1. Ta2NbN3 [Imm2], Imm2 order with 42% unlike pairs: PET-OMAD-S (machine-learned potential) V/N 11 Å^3/atom